HgS2Sn (P3m1) by r²SCANh → volume per atom 28.1 Å³ per atom
Rh6TiV (P4/mmm) by HSE06 hybrid DFT → volume per atom 13.5 Å³ per atom
BaRu2SiP (I4mm) by DFT (PBEsol) → volume per atom 19.3 Å³ per atom
N3TaV2 (P4/mmm) by DFT (PBEsol) → volume per atom 10.8 Å³ per atom
Ca3GeO5 (P-43m) by HSE06 hybrid DFT → volume per atom 14.4 Å³ per atom
MgO3Zr (Imma) by PET-MAD-S 1.6+D3(BJ) (machine-learned potential) → volume per atom 11.7 Å³ per atom
AgGa4Rh6Zn (I4/mmm) by r2SCAN meta-GGA → volume per atom 13.8 Å³ per atom
Al4Ir2Pt (R-3m) by DFT (PBEsol) → volume per atom 14.9 Å³ per atom
Au2CuPt3 (P-3m1), -1.5% uniaxial strain along [1-100] by HSEsol → volume per atom 14.9 Å³ per atom
IrRbS2 (R-3m) by r2SCAN meta-GGA → volume per atom 21.1 Å³ per atom
Cu2O5Sc2Sr3Te2 (I4/mmm) by DFT (PBEsol) → volume per atom 16.8 Å³ per atom
Au2Cd2MgY (P-3m1) by mBEEF → volume per atom 21.0 Å³ per atom
GaInN5Y3 (Imm2) by PET-OMat-S+D3(BJ) (machine-learned potential) → volume per atom 13.3 Å³ per atom
C3Mg2 (C2/m), +3% biaxial strain in the (100) plane by WC → volume per atom 11.4 Å³ per atom
In3Mg3PdRh2 (P-62m) by MS2 → volume per atom 17.5 Å³ per atom
Al2NTi6 (P-3m1) by vdW-DF2 → volume per atom 15.8 Å³ per atom